triclinic InAu2Sb (No. 2) was studied in PET-OMat-S (machine-learned potential), where its shear sound speed (polycrystalline) equals 1.184 km/s and its θD from elastic constants equals 140.3 K.

hexagonal Ti2Te (No. 194) was studied in GGA-PBEsol, where its atomic volume equals 19.4 Å^3/atom.

Within rev-vdW-DF2, monoclinic Pt2Ta2HfS10 (No. 12) (+3% biaxial strain in the (001) plane) is found to have an atomic volume of 20.5 Å^3/atom.

Rh3Cu7 (Cm) was studied in r²SCAN (remark: doubtful: it includes the strain energy of another functional's geometry), where its E_f equals 0.05 eV/atom.

orthorhombic MoV2O8 (No. 35) was studied in v2-sregTM, where its hole conductivity effective mass (directional harmonic mean) equals 1.958 m_e and its median photon energy of the optical transitions equals 4.528 eV.

Within DFT-LDA, tetragonal Bi2PbSr (No. 123) (on the lattice of SrGaBi2) is found to have a density of states within about 0.2 eV of the Fermi energy of 0.589 states/eV per atom and a mean carrier speed at the Fermi energy of 7.177 10⁵ m/s.

rhombohedral ordered GaTe0.25Se0.75 (No. 160) was studied in r2SCAN+D3(BJ) (remark: doubtful), where its me* equals 0.30 m_e.

Within PBEsol+SOC, tetragonal Ta2Mn2CSi2 (No. 139) is found to have a density of states within about 0.2 eV of the Fermi energy of 0.697 states/eV per atom, a maximum atom-resolved spin moment of 0.622 μ_B and a largest single-atom μ_orb (magnitude) of 0.003 μ_B.

Within GGA-PBEsol, trigonal IrAgS2 (No. 164) is found to have a bulk modulus of 119 GPa.

Within r²SCAN, rhombohedral In3ScS6 (No. 155) (R32 order with 38% unlike pairs) is found to have an atomic volume of 22.1 Å^3/atom.

A two-dimensional structure of B2NAs was studied in r²SCAN, where its a-axis length equals 5.005 Å, its cell parameter along the b axis equals 5.109 Å, its average nearest-neighbor distance equals 1.594 Å and its vertical distance between the top and bottom atoms equals 2.251 Å.

fcc Ar (at 6 GPa) was studied in HSE06+D3, where its theoretical band-gap energy equals 11.08 eV. As measured, Ar (solid, Fm-3m) at ambient pressure has a band gap of 14.16 eV.

Within B1WC, orthorhombic BiMg2KRbSb (No. 38) (remark: doubtful: it includes the strain energy of another functional's geometry) is found to have a total energy with respect to the Imm2-ordered phase of 0.201 meV/atom.

orthorhombic Cu3PdPt (No. 44) was studied in MACE-MPA-0 (machine-learned potential), where its E_f equals -0.09 eV/atom.

Within HSE06+D3, orthorhombic C2H3P (No. 36) (at 3 GPa) is found to have a theoretical direct band gap of 3.955 eV.

Within r2SCAN+D3(BJ), cubic Zn3LaO4 (No. 223) is found to have an atomic volume of 12.4 Å^3/atom.

Within r²SCAN, cubic VCuO3 (No. 204) (+1.6% biaxial strain in the (111) plane) (remark: doubtful: two programs disagree under PBEsol) is found to have an optical reflectivity at a wavelength of 589 nm of 28.66 % and an extinction coefficient at 589 nm of 1.473.

orthorhombic InAuAgBa2 (No. 44) (+2.4% uniaxial strain along [010]) was studied in DFT-LDA, where its density of states within about 0.2 eV of the Fermi energy equals 0.691 states/eV per atom.

monoclinic ordered In0.75Al0.25As (No. 8) (P1 order with 46% unlike pairs) was studied in MACE-MPA-0 (machine-learned potential), where its atomic volume equals 28.0 Å^3/atom.

Within r²SCAN, rhombohedral TaGd6O12 (No. 148) is found to have a magnetic moment of 2.16 Bohr magnetons per atom.

tetragonal Pb4CdS3Se2 (No. 139) was studied in r²SCAN, where its atomic volume equals 27.0 Å^3/atom.

Within SevenNet-0 (machine-learned potential), orthorhombic ordered GaAs0.5Sb0.5 (No. 43) (I-42d order) is found to have an atomic volume of 26.7 Å^3/atom.

Within rev-vdW-DF2, rhombohedral BiSbSe2Te (No. 166) is found to have a hole conductivity effective mass (directional harmonic mean) of 0.193 m_e.

Within PET-OMat-S+D3(BJ) (machine-learned potential), monoclinic VSrI4 (No. 10) is found to have an E_f of -1.32 eV/atom.